First-principles data

r²SCAN ΔSCF on r²SCAN+rVV10 geometries gives a surface N atom (bonded to 2 Si, and to Zr of the adsorbate; 0.2 Å below the adsorbate-free surface's top heavy atom; one of 3 alike) beside intact adsorbed Zr(NMe2)4 on bare (0001)-oriented β-Si$_3$N$_4$ surface (areal coverage of 0.67 per square nanometer) (remark: its lab check passed, but had no case like this; the surface is metastable, as it has a lower form; partly dissociated, with a bond stretched by over 18%) a N 1s BE (vs. E$_{vac}$ of the adsorbate-free surface, one-point calibration to experiment) of 401.94 eV, a ΔBE(N 1s) vs. the substrate peak of -0.70 eV, an initial-state component of the N 1s binding energy shift with respect to the substrate line of -0.36 eV and a final-state (screening) contribution to the N 1s binding energy shift from the substrate line of -0.34 eV.